According to r2SCAN, a vanadium substitutional on W in a sheet of Ag2WSe4 (1 out of 4) (remark: doubtful) has a M_tot per cell of 0.500 μ_B and a largest local spin magnetic moment μ_spin of 0.053 μ_B.